{"compound": "Sc substituting for one Si atom at a depth of 5.3 Å in Si-terminated ZrSi2(021)", "system": "axis convention c < a < b", "method": "rev-vdW-DF2", "remark": "this method missed its lab check on pure metals", "Sc-for-Si substitution energy vs. solid scandium and silicon [eV]": 1.50}
{"compound": "S-doped cubic BN (F-43m) with 6.25% of the N sites substituted (5.3×10²¹ cm⁻³)", "system": "non-SOC calculation, ordered array of neutral impurities, host at its undoped r2SCAN lattice constants", "method": "LAK on r2SCAN geometries", "remark": "not checked against measurements", "number of free electrons per dopant atom": 1}
{"compound": "the reaction Mo(CH3NCH2)(N(CH3)2)* → Mo(N(CH3)2)* + CH3NCH2* on Si-terminated Mo3Si(110) precovered with 14.8 Si per nm²", "system": "1.35 nm² cell", "method": "RPBE//rev-vdW-DF2", "remark": "the surface itself rearranges; the layer has a lower arrangement that the search missed; the saddle has no imaginary mode on a rigid slab", "transition-state energy relative to the adsorbed reactant [eV]": 0.41, "activation barrier for the back reaction starting from separately adsorbed products [eV]": 1.36}
{"compound": "amorphous indium-zinc oxide (1:3 In:Zn)", "system": "H atom (neighbours Zn at 1.63 Å (which has 3 O), Zn at 1.68 Å (4 O); nearest O at 2.45 and 2.77 Å) at interstitial H (charge -1; as H on metal; nearest metals Zn at 1.6 Å, Zn at 1.7 Å, Zn at 2.8 Å, Zn at 3.1 Å and Zn at 3.2 Å)", "method": "LAK on r2SCAN geometries", "remark": "such values missed their lab check, which had only other elements; a learned potential made the glass; usually not the lowest form at this charge; includes a lasting rearrangement of the glass", "²H quadrupolar coupling constant (C_Q) [MHz]": 0.084, "EFG tensor asymmetry": 0.19}
{"compound": "amorphous In-Ga-Zn-O (In:Ga:Zn = 1:3:2)", "system": "Zn atom (bonded to 5 O; to 4 O without the defect; 2.55 Å from the defect) at interstitial H (charge -1; as a hydroxyl; nearest metals Ga at 2.5 Å, Zn at 2.5 Å, Zn at 2.6 Å, Ga at 2.7 Å and In at 2.9 Å)", "method": "LAK on r2SCAN geometries", "remark": "such values missed their lab check; a learned potential made the glass; metals trap two of the electrons, and in HSE06 such forms are almost never as stable as charge +1; includes a lasting rearrangement of the glass", "⁶⁷Zn C_Q [MHz]": -17.1}
{"compound": "clean (111) surface of rhodium", "system": "W atom (bonded to 5 Cl, and to 3 Rh of the surface) of intact adsorbed WCl5, coverage 1.01 × 10¹⁴ cm⁻²", "method": "RPBE ΔSCF on r2SCAN+rVV10 geometries", "remark": "its lab check passed, but had no case like this; includes a rearrangement of the slab; may be in another magnetic state; its calibration, in a metal, may not carry over; at best metastable, as a reacted form is lower; less sure for a transition metal in a compound", "W 4f7/2 core-level binding energy relative to EF (calibrated against one experimental peak) [eV]": 32.22}
{"compound": "gallium arsenide (GaAs)", "system": "Cr(Ga), lowest-energy structure taken separately for each charge", "method": "DD-r2SCAN", "P_min (q = -1, EF at VBM), lowest principal value of the elastic dipole tensor Pij (P > 0 for expansion) [eV]": -1.7, "median eigenvalue of Pij for q = -1 and EF = Ev (positive = lattice expansion) [eV]": 3.3, "highest principal component of the elastic dipole tensor, P_max (charge state -1, Fermi level at the valence band maximum, positive for expansion of the host) [eV]": 3.3}
{"compound": "Nb diffusion along the (11-21)[1-100] symmetric tilt grain boundary in hcp Ru", "method": "DFT (PBEsol)", "remark": "the same calculation in r2SCAN missed its lab check", "E(substitutional Nb) − E(most stable Nb state there) [eV]": 0.00, "substitutional niobium–ruthenium vacancy pair energy relative to the most stable niobium state there [eV]": 1.79}
{"compound": "aqueous-phase oxidation of SiH3-GeH3 (a cluster representing SiGe) at the Si-Ge bond by the ClO⁻ ion", "system": "single-step oxidation in 1 M etchant, 3 extra water molecules treated explicitly", "method": "DLPNO-CCSD(T)/CBS//B3LYP-D4 plus ωB97M-V/SMD solvation", "remark": "this method missed its lab check; only the oxidant's O transfer was searched, and its Cl transfer may be much faster; ωB97M-V's barriers for Ge and SiGe are far above those from measured etch rates", "overall free-energy barrier ΔG‡ (25 °C, largest climb from the reactants or any earlier minimum) [kJ mol⁻¹]": 59.7, "common logarithm of the transition-state theory (TST) rate per bond per second in 1 molar etchant at 25 °C": 2.3}
{"compound": "second intermediate in the aqueous cleavage of the Si-P bond of Si(OH)3-PH2 (a cluster model of phosphorus-doped silicon) by water", "system": "3 further explicit waters, in pure water, associative path; at this point: with the bond broken and a new group on the center", "method": "ωB97M-V/SMD//B3LYP-D4", "q_IAO(central Si) [e]": 1.95, "leaving-phosphorus IAO charge [e]": -0.64}
{"compound": "HZO (HfZrO4)", "space_group": "Pc", "system": "N(O)-Y(Zr), polar o-phase, (001) planes stacked Hf/Zr/Hf/Zr, q = +3, spin state S = 1/2, O site with a first shell of 1 Hf + 2 Zr at d_avg = 2.11 Å, local symmetry ~C1", "method": "DD-PBE0 on HSE06 geometries", "net spin magnetization summed over all Hf sites [electrons]": 0.01, "net spin magnetization summed over all N sites [electrons]": 0.54, "net spin magnetization summed over all O sites [electrons]": 0.42, "net spin magnetization summed over all Y sites [electrons]": 0.02, "net spin magnetization summed over all Zr sites [electrons]": 0.01}
{"compound": "H-saturated Si(100)-2×1 (two H per dimer, one on each Si)", "system": "reaction Si-H* + AlMeCl2 → Si-AlCl2* + CH4 (ligand exchange on a hydrogen-ended surface), simulation cell of area 1.18 nm²", "method": "transition-state theory on HSE06-D3(BJ)//r2SCAN+rVV10 with a ωB97M-V cluster correction", "remark": "not checked against measurements", "log10(r/s⁻¹) per free site from the gas at 1 Torr and 100 °C": -12.1, "log10(r/s⁻¹) per free site from the gas at 1 Torr and 200 °C": -9.3, "log10(r/s⁻¹) per free site from the gas at 1 Torr and 300 °C": -7.4, "log10(r/s⁻¹) per free site from the gas at 1 Torr and 400 °C": -6.1, "common logarithm of the rate coefficient in s⁻¹ for reaction from the adsorbed state at T = 100 °C": -9.7, "common logarithm of the rate coefficient in s⁻¹ for reaction from the adsorbed state at T = 200 °C": -5.1}
{"compound": "monoclinic hafnium oxide", "system": "W(Hf)-V(O), charge 0, spin 1, on the O site with 4 Hf at a mean 2.20 Å, about C1 symmetry, nucleus: Hf with 7 O at 2.04 to 2.27 Å, 3.33 Å from the atom with the most spin", "method": "DD-PBE0 on HSE06 geometries", "N↑ − N↓ in the atom's Voronoi cell [electrons]": 0.003}
{"compound": "alpha-quartz silica", "system": "Zr(Si)-H(i), spin state with total moment 0 μB for defect charge +1 and 1 μB for defect charge 0", "method": "hybrid DFT (HSE06)", "remark": "one charge is never the lowest (negative U); such values missed their lab check", "full width at half maximum of the emission band at 0 K for electron capture at charge +1 [eV]": 0.58, "emission FWHM at 0 K for hole capture in charge state 0 [eV]": 0.60}
{"compound": "Ti3SiC2", "space_group": "P63/mmc", "system": "Rh migration by the interstitial mechanism", "method": "optB86b-vdW on r2SCAN geometries", "remark": "not checked against measurements", "in-plane migration barrier, (001) plane [eV]": 0.37, "upper bound on the 3D migration barrier [eV]": 8.16, "dissolution energy of Rh at the rate-limiting saddle point (reference: bulk rhodium) [eV]": 0.66}
{"compound": "an N dangling bond (backed by two Si) with added H near the interface of Si3N4 on the polar faces of Al0.25Ga0.75N", "system": "5.4 Å into the amorphous Si3N4 from interface 1, the metal face, (0001), of Al0.25Ga0.75N against Si3N4", "method": "DFT (r2SCAN)", "remark": "one site in one model; one charge is only metastable; a lower structure may be missing; a form with H as a separate proton is probably lower; the same calculation in HSE06 missed its lab check", "thermodynamic charge-state transition energy (+1/0) from the valence band top of Al0.25Ga0.75N [eV]": 0.44}